Calculated properties

1. Cu₃AgO₄ [Pmmm]: MACE-MPA-0 (machine-learned potential) isotropic aggregate VS 1.859 km s⁻¹, Debye temperature from elastic constants 274.1 K
2. Ti2FeCo9 [P4/mmm]: GGA-PBEsol isotropic aggregate VS 3.429 km s⁻¹, Debye temperature from elastic constants 505.7 K
3. CrRh₆Au [P4/mmm]: r2SCAN meta-GGA isotropic aggregate VS 3.096 km s⁻¹, Debye temperature from elastic constants 425.5 K
4. Cu₂SiSeS₂ [Cc]: GGA-PBEsol isotropic aggregate VS 2.806 km s⁻¹, Debye temperature from elastic constants 356.8 K
5. YIn₃AlN₅ [Imm2]: GGA-PBEsol isotropic aggregate VS 2.791 km s⁻¹, Debye temperature from elastic constants 380.6 K
6. Cu₂CdHfSe₄ [Ama2]: SevenNet-0 (machine-learned potential) isotropic aggregate VS 1.375 km s⁻¹, Debye temperature from elastic constants 157.8 K
7. YTiAu6 [P1], P1 order with 67% unlike pairs: PET-OMat-S (machine-learned potential) isotropic aggregate VS 1.540 km s⁻¹, Debye temperature from elastic constants 194.7 K
8. LuFeC₂ [P4/nmm]: r2SCAN meta-GGA isotropic aggregate VS 3.227 km s⁻¹, Debye temperature from elastic constants 477.3 K
9. InGaAlP3 [P3m1]: GGA-PBEsol isotropic aggregate VS 3.289 km s⁻¹, Debye temperature from elastic constants 389.6 K
10. Cr₂AlN [P6₃/mmc]: GGA-PBEsol isotropic aggregate VS 4.143 km s⁻¹, Debye temperature from elastic constants 623.2 K
11. AgSbS [Pnma]: r2SCAN meta-GGA isotropic aggregate VS 1.508 km s⁻¹, Debye temperature from elastic constants 168.8 K
12. NbPt₂Ni [I4/mmm], in the HfPt₂Ni lattice: r2SCAN meta-GGA isotropic aggregate VS 2.570 km s⁻¹, Debye temperature from elastic constants 345.5 K